crystal; symmetry; method; calculated minimum vertical gap between the valence and conduction bands [eV]
Rb2NbVO6; Pmc21; HSE06 hybrid DFT; 4.92